Simulation summary

orthorhombic Sr4Cu3Mn2O4S4 [Ibam, No. 72] | r2SCAN | formation energy: -1.90 eV per atom
tetragonal Hf3Sn [I4/mmm, No. 139] | r2SCAN | formation energy: -0.28 eV per atom
tetragonal BaSrZn [P4/nmm, No. 129] | rev-vdW-DF2 | formation energy: -0.17 eV per atom
cubic CsCrN2 [Fd-3m, No. 227] | r2SCAN | formation energy: -0.57 eV per atom